Simulation summary

ZrTiSiGe [Pm], +1.5% biaxial strain in the (001) plane by PET-OMAD-S (machine-learned potential) -> energy difference ΔE with respect to the unstrained lattice 5.302 meV per atom, average in-plane stress (tensile positive) 3.321 GPa
Ge<sub>3</sub>N<sub>4</sub> (germanium nitride) [P31c], biaxially strained by -1.5% in the (11-20) plane by CHGNet 0.3.0 (machine-learned potential) -> energy difference ΔE with respect to the unstrained lattice 3.627 meV per atom, average in-plane stress (tensile positive) -3.112 GPa
Cr<sub>2</sub>O<sub>3</sub> (chromia) [R-3c], +2% biaxial strain in (10-10), no Poisson relaxation by rigid-ion Morse (force field) -> energy difference ΔE with respect to the unstrained lattice 12.64 meV per atom, average in-plane stress (tensile positive) 9.882 GPa
MoWO<sub>6</sub> [Amm2], biaxially strained by -2% in the (001) plane by CHGNet 0.3.0 (machine-learned potential) -> energy difference ΔE with respect to the unstrained lattice 8.773 meV per atom, average in-plane stress (tensile positive) -4.928 GPa
Ni3Cu3Sn2 [Pmm2], +1% biaxial strain in the (001) plane, other dimensions held by MACE-MPA-0 (machine-learned potential) -> energy difference ΔE with respect to the unstrained lattice 2.449 meV per atom, average in-plane stress (tensile positive) 2.804 GPa
hcp gold [P6<sub>3</sub>/mmc], biaxially strained by +0.5% in the (11-20) plane by EAM (force field) -> energy difference ΔE with respect to the unstrained lattice 0.447 meV per atom, average in-plane stress (tensile positive) 0.874 GPa
AlInNSb [P3m1], under +3% shear between [11-20] and [1-100] by CHGNet 0.3.0 (machine-learned potential) -> energy difference ΔE with respect to the unstrained lattice 0.467 meV per atom, shearing stress (τ) 0.236 GPa
PbAu<sub>2</sub> [Fd-3m], biaxially strained by -2% in the (001) plane by PBEsol (remark: doubtful) -> energy difference ΔE with respect to the unstrained lattice 5.991 meV per atom
WTa [Cmmm], +3% uniaxial deformation along [010] by EAM (force field) -> energy difference ΔE with respect to the unstrained lattice 13.44 meV per atom, σ<sub>uniaxial</sub> (tensile > 0) 8.633 GPa
AlIn<sub>5</sub>P<sub>6</sub> [P-4m2], ε = +2.4% along [001], all other strain components zero by MACE-MPA-0 (machine-learned potential) -> energy difference ΔE with respect to the unstrained lattice 4.526 meV per atom, σ<sub>uniaxial</sub> (tensile > 0) 2.350 GPa
BiAuNa<sub>4</sub>S<sub>4</sub> [C2/m], -3.6% uniaxial deformation along [010] by PET-MAD-S 1.6 (machine-learned potential) -> energy difference ΔE with respect to the unstrained lattice 7.455 meV per atom, σ<sub>uniaxial</sub> (tensile > 0) -2.729 GPa
Bi<sub>4</sub>GaAl<sub>3</sub> [P-43m], biaxially strained by -1% in the (001) plane by PBEsol -> energy difference ΔE with respect to the unstrained lattice 1.156 meV per atom, average in-plane stress (tensile positive) -0.592 GPa
tetragonal lead titanate [P4mm], ε = -2.25% along [001], all other strain components zero by SevenNet-0 (machine-learned potential) -> energy difference ΔE with respect to the unstrained lattice 0.777 meV per atom, σ<sub>uniaxial</sub> (tensile > 0) -0.753 GPa
ZnHgCdS<sub>3</sub> [P3m1], under +2.25% shear between [1-100] and [11-20] by PBEsol -> energy difference ΔE with respect to the unstrained lattice 0.822 meV per atom, shearing stress (τ) 0.510 GPa
Ni<sub>3</sub>PtFe [I4mm], biaxially strained by -1% in the (001) plane by PET-OMat-S (machine-learned potential) -> energy difference ΔE with respect to the unstrained lattice 1.652 meV per atom, average in-plane stress (tensile positive) -2.247 GPa
Hf<sub>3</sub>SiO<sub>8</sub> [Immm], -0.8% uniaxial deformation along [010] by PBE -> energy difference ΔE with respect to the unstrained lattice 1.066 meV per atom, σ<sub>uniaxial</sub> (tensile > 0) -3.419 GPa